crystal; symmetry; system; theory; result
InS; P6_3/mmc, No. 194; -; rev-vdW-DF2; lowest ω_opt(Γ) (< 0 if imaginary) 24.27 cm-1
LaGa2; P6/mmm, No. 191; (0001) plane strained biaxially by +1.5%, remaining dimensions unchanged; DFT (PBEsol); lowest ω_opt(Γ) (< 0 if imaginary) 44.51 cm-1
In2Al3NAs4; Cm, No. 8; -; MACE-MPA-0 (machine-learned potential); lowest ω_opt(Γ) (< 0 if imaginary) 56.72 cm-1
β-SiC; -; -1.2% strain applied along the [001] axis; DFT (LDA); lowest ω_opt(Γ) (< 0 if imaginary) 801.6 cm-1
hcp Pd; -; -; RPBE; lowest ω_opt(Γ) (< 0 if imaginary) 61.55 cm-1
BaSnS2; P2_1/c, No. 14; +2% strain applied along the [010] axis; DFT (r2SCAN); "lowest ω_opt(Γ) (< 0 if imaginary) 21.79 cm-1; ⟨ε∞⟩ 6.191; static refractive index n(0) averaged over directions 2.488"
MgCdTe2; P-4m2; -; PET-OMat-S (machine-learned potential); lowest ω_opt(Γ) (< 0 if imaginary) 43.67 cm-1
Mg3SeTe2; Imm2; +1.5% biaxial strain in the (010) plane; DFT (PBEsol); lowest ω_opt(Γ) (< 0 if imaginary) 49.76 cm-1
ZnGeSi2O7; C2, No. 5; keeping the ZnSnSi2O7 lattice; MACE-MPA-0 (machine-learned potential); lowest ω_opt(Γ) (< 0 if imaginary) -46.19 cm-1
Mo4PtNi3; P4/mmm, No. 123; -; PET-OMat-S (machine-learned potential); lowest ω_opt(Γ) (< 0 if imaginary) 110.2 cm-1
tetrataenite (NiFe); -; +1.6% strain applied along the [001] axis; DFT (PBEsol); lowest ω_opt(Γ) (< 0 if imaginary) 205.3 cm-1
InTe; -; freestanding sheet; DFT (PBEsol); lowest ω_opt(Γ) (< 0 if imaginary) 30.58 cm-1
Mg2SnGeO6; R3, No. 146; -; rigid-ion Morse (force field); lowest ω_opt(Γ) (< 0 if imaginary) 194.3 cm-1
AlBNSb; P-6m2, No. 187; -; PET-MAD-S 1.6+D3(BJ) (machine-learned potential); lowest ω_opt(Γ) (< 0 if imaginary) -177.8 cm-1
Cu2InGaO4; P-6m2, No. 187; uniaxial strain ∥ [0001]: +1.5%, transverse dimensions constant; SevenNet-l3i5+D3(BJ) (machine-learned potential); lowest ω_opt(Γ) (< 0 if imaginary) 30.36 cm-1
ScCu2GaO4; C2/m; -; MACE-MPA-0 (machine-learned potential); lowest ω_opt(Γ) (< 0 if imaginary) 86.12 cm-1